monoclinic Nb3ScYC4 in Cm by PBEsol → near-Fermi-level density of states (DOS, window half-width ≈ 0.2 eV) 0.350 states/eV per atom
tetragonal Sn2Y3Mg in P4/mmm by r2SCAN+rVV10 → near-Fermi-level density of states (DOS, window half-width ≈ 0.2 eV) 0.668 states/eV per atom
Pd2Ni2GeSi in P4mm by r2SCAN → near-Fermi-level density of states (DOS, window half-width ≈ 0.2 eV) 0.147 states/eV per atom
Hf4Zr2FeAs2 in Amm2, -3% uniaxial strain along [010] by SOGGA → near-Fermi-level density of states (DOS, window half-width ≈ 0.2 eV) 0.911 states/eV per atom, elastic strain energy 9.659 meV/atom, axial stress under uniaxial loading (tensile positive) -5.314 GPa
tetragonal RuMo2Ti2 in I4/mmm, uniaxial [100] strain of +2.4% by r2SCAN → near-Fermi-level density of states (DOS, window half-width ≈ 0.2 eV) 0.491 states/eV per atom, elastic strain energy 9.202 meV/atom, axial stress under uniaxial loading (tensile positive) 8.424 GPa
tetragonal Pt5ScAs in P4/mmm by HSE06 → near-Fermi-level density of states (DOS, window half-width ≈ 0.2 eV) 0.119 states/eV per atom
Hf2CSe MAX phase by rSCAN → near-Fermi-level density of states (DOS, window half-width ≈ 0.2 eV) 0.168 states/eV per atom
trigonal ZrVS2Se2 in P-3m1 by LDA (remark: doubtful: the average over energy may be far from the value at the Fermi level itself, and can even change the other way) → near-Fermi-level density of states (DOS, window half-width ≈ 0.2 eV) 0.392 states/eV per atom, degree of spin polarisation around E_F 27.67 %
Sc2OsPd in P4/mmm, on the lattice of Sc2OsNi by OFR2 → near-Fermi-level density of states (DOS, window half-width ≈ 0.2 eV) 0.279 states/eV per atom
orthorhombic CoYGe2 in Cmcm by r2SCAN → near-Fermi-level density of states (DOS, window half-width ≈ 0.2 eV) 0.442 states/eV per atom, Hill-averaged shear modulus G_H 41.62 GPa, Young's modulus E in the Hill approximation 111.4 GPa, Hill-averaged Poisson ratio 0.338, speed of sound (longitudinal, polycrystalline) 4.945 km s⁻¹, transverse sound velocity v_t of the polycrystalline aggregate 2.448 km s⁻¹
YScSb in I4/mmm by r2SCAN+SOC → near-Fermi-level density of states (DOS, window half-width ≈ 0.2 eV) 1.193 states/eV per atom
hexagonal SnNi2Zr in P63/mmc, same cell size and shape as ZrNi2Ge by MS-PBEl → near-Fermi-level density of states (DOS, window half-width ≈ 0.2 eV) 0.700 states/eV per atom
trigonal AlIn2N2Sb in P-3m1 by optB88-vdW → near-Fermi-level density of states (DOS, window half-width ≈ 0.2 eV) 0.177 states/eV per atom
orthorhombic Ga2CuHf in Cmcm by WC → near-Fermi-level density of states (DOS, window half-width ≈ 0.2 eV) 0.477 states/eV per atom
rhombohedral GaNiMg2O6 in R3 by PBEsol (remark: doubtful: the average over energy may be far from the value at the Fermi level itself, and can even change the other way) → near-Fermi-level density of states (DOS, window half-width ≈ 0.2 eV) 0.577 states/eV per atom, degree of spin polarisation around E_F -69.67 %
tetragonal ordered InAs0.5P0.5 in P4/mmm, applied [001]–[110] shear of +2.25% by r2SCAN+D3(BJ) → near-Fermi-level density of states (DOS, window half-width ≈ 0.2 eV) 0.544 states/eV per atom, mean carrier speed at the Fermi energy 6.393 10⁵ m/s
tetragonal Sn3GaMg4Ba2 in P-4m2, uniaxial [001] strain of +1.5% by r2SCAN → near-Fermi-level density of states (DOS, window half-width ≈ 0.2 eV) 0.344 states/eV per atom, elastic strain energy 0.871 meV/atom, axial stress under uniaxial loading (tensile positive) 0.879 GPa
orthorhombic MoTi in Pmmn by r2SCAN → near-Fermi-level density of states (DOS, window half-width ≈ 0.2 eV) 0.896 states/eV per atom, Hill-averaged shear modulus G_H 71.95 GPa, Young's modulus E in the Hill approximation 189.8 GPa, Hill-averaged Poisson ratio 0.319, speed of sound (longitudinal, polycrystalline) 6.042 km s⁻¹, transverse sound velocity v_t of the polycrystalline aggregate 3.114 km s⁻¹
rhombohedral Al3Pd4Hf in R-3m, (0001)-plane biaxial strain: -3%, cell clamped out of plane by MS-B86bl → near-Fermi-level density of states (DOS, window half-width ≈ 0.2 eV) 0.473 states/eV per atom
orthorhombic PtNi2Si in Pmma by LAK (remark: doubtful: the cell's symmetry or starting geometry may have kept it from a lower structure) → near-Fermi-level density of states (DOS, window half-width ≈ 0.2 eV) 0.622 states/eV per atom
rhombohedral GaCu2CoSc4 in R-3m, (10-10)-plane biaxial strain: +2.4%, cell clamped out of plane by SG4 → near-Fermi-level density of states (DOS, window half-width ≈ 0.2 eV) 0.661 states/eV per atom
Sc2Cr2CSi2 in C2/m, +3% uniaxial strain along [001] by r2SCAN → near-Fermi-level density of states (DOS, window half-width ≈ 0.2 eV) 0.351 states/eV per atom, elastic strain energy 6.478 meV/atom, axial stress under uniaxial loading (tensile positive) 4.870 GPa
tetragonal Ni4Co5Ti in P4/mmm by PBEsol → near-Fermi-level density of states (DOS, window half-width ≈ 0.2 eV) 1.453 states/eV per atom, degree of spin polarisation around E_F -71.66 %, maximum atom-resolved spin moment 1.700 Bohr magnetons
tetragonal Al4CuNb5 in P4/mmm, (110)-plane biaxial strain: +1.6%, cell clamped out of plane by PBEsol → near-Fermi-level density of states (DOS, window half-width ≈ 0.2 eV) 0.608 states/eV per atom, elastic strain energy 7.447 meV/atom, average in-plane stress (tensile positive) 4.744 GPa
tetragonal Pt5Cr in P4/mmm by WC → near-Fermi-level density of states (DOS, window half-width ≈ 0.2 eV) 1.245 states/eV per atom, degree of spin polarisation around E_F 5.17 %, maximum atom-resolved spin moment 0.491 Bohr magnetons, magnetocrystalline anisotropy energy (positive for an easy axis) 0.010 meV/atom, magnetocrystalline anisotropy energy per unit volume (positive values favor an easy axis) 0.108 MJ/m³, orbital moment m_orb of the most strongly magnetic element 0.017 Bohr magnetons
Zr2GeC MAX phase in P63/mmc by PBEsol → near-Fermi-level density of states (DOS, window half-width ≈ 0.2 eV) 0.359 states/eV per atom, Hill-averaged shear modulus G_H 93.02 GPa, Young's modulus E in the Hill approximation 232.7 GPa, C11 265.4 GPa, C12 87.83 GPa, C13 107.1 GPa
tetragonal PdPtHf4 in P4/mmm, (001)-plane biaxial strain: +1.5%, cell clamped out of plane by r2SCAN → near-Fermi-level density of states (DOS, window half-width ≈ 0.2 eV) 0.550 states/eV per atom, average in-plane stress (tensile positive) 5.078 GPa
hexagonal Pd2Te in P63/mmc by M11-L → near-Fermi-level density of states (DOS, window half-width ≈ 0.2 eV) 0.617 states/eV per atom
hexagonal gallium(II) sulfide (GaS) in P63/mmc, NiAs-type starting geometry by PBEsol (remark: doubtful) → near-Fermi-level density of states (DOS, window half-width ≈ 0.2 eV) 0.295 states/eV per atom, structural energy difference relative to the Pnnm form 190.1 meV/atom
tetragonal ordered MnSe0.5S0.25Te0.25 in I-42m, same cell size and shape as Zn4Se2STe by r2SCAN → near-Fermi-level density of states (DOS, window half-width ≈ 0.2 eV) 0.180 states/eV per atom, degree of spin polarisation around E_F -56.30 %, maximum atom-resolved spin moment 4.419 Bohr magnetons
PdAgZnTl in F-43m by LDA → near-Fermi-level density of states (DOS, window half-width ≈ 0.2 eV) 0.350 states/eV per atom, mean carrier speed at the Fermi energy 9.463 10⁵ m/s
monoclinic BiPb2AgNi3 in Cm, same cell size and shape as Ni3AgSn2Bi by PBEsol → near-Fermi-level density of states (DOS, window half-width ≈ 0.2 eV) 0.530 states/eV per atom